With SevenNet-l3i5 (machine-learned potential), we obtain for tetragonal CoNi₂Ta (space group No. 119) a Hill-averaged shear modulus GH of 54.60 GPa, a VRH Young's modulus of 150.7 GPa, an elastic constant C11 of 246.3 GPa, an elastic constant C12 of 195.3 GPa, an elastic constant C13 of 182.8 GPa and an elastic constant C33 of 262.0 GPa.